Task: estimate the DFT-r2SCAN result for Ir2GeSb in Pmc21.
Answer: unscreened Drude plasma frequency ħω_p 3.62 eV, minimum principal-axis bare plasma energy ħω_p,min 2.62 eV, energy of the lowest plasmon mode 21.59 eV, solar energy absorption of an opaque layer 53 %, daylight transmittance of a 10 nm film 22 % and hyperbolic bandwidth 0.03 eV